silver rhodium fluoride Ag5Rh2F12 in C2/m by r²SCAN -> shear modulus 12.1 GPa, Young's modulus E 33.9 GPa, Poisson's coefficient ν 0.40, density 5.85 g/cm3, bulk modulus −V(∂P/∂V) 53.7 GPa, universal anisotropy index A^U 4.3
Ba3Ag2 in I4/mmm by r2SCAN+rVV10 -> shear modulus 9.6 GPa, Young's modulus E 24.7 GPa, Poisson's coefficient ν 0.29, density 5.40 g/cm3, bulk modulus −V(∂P/∂V) 20.0 GPa, universal anisotropy index A^U 0.25
KSbP2S6 in P2_1 by r²SCAN -> shear modulus 8.6 GPa, Young's modulus E 21.7 GPa, Poisson's coefficient ν 0.26, density 2.69 g/cm3, bulk modulus −V(∂P/∂V) 14.4 GPa, universal anisotropy index A^U 1.1
intermetallic VNi2Pt in I-4m2 by r²SCAN -> shear modulus 108 GPa, Young's modulus E 280 GPa, Poisson's coefficient ν 0.30, density 12.4 g/cm3, bulk modulus −V(∂P/∂V) 239 GPa, universal anisotropy index A^U 0.88
Ni2Fe3Sn(PO4)6 in R3 by r2SCAN+U -> shear modulus 53.4 GPa, Young's modulus E 141 GPa, Poisson's coefficient ν 0.32, density 3.71 g/cm3, bulk modulus −V(∂P/∂V) 129 GPa, universal anisotropy index A^U 0.16
C2H6BiN9OS in P-1 by r2SCAN+rVV10 -> shear modulus 12.9 GPa, Young's modulus E 33.0 GPa, Poisson's coefficient ν 0.27, density 3.03 g/cm3, bulk modulus −V(∂P/∂V) 23.6 GPa, universal anisotropy index A^U 0.80
intermetallic YScPd2 in P4/mmm by r²SCAN -> shear modulus 36.9 GPa, Young's modulus E 99.4 GPa, Poisson's coefficient ν 0.35, density 7.34 g/cm3, bulk modulus −V(∂P/∂V) 107 GPa, universal anisotropy index A^U 0.03
intermetallic LaAgZn3 in Cmcm by r²SCAN -> shear modulus 20.4 GPa, Young's modulus E 56.2 GPa, Poisson's coefficient ν 0.38, density 7.30 g/cm3, bulk modulus −V(∂P/∂V) 75.3 GPa, universal anisotropy index A^U 0.35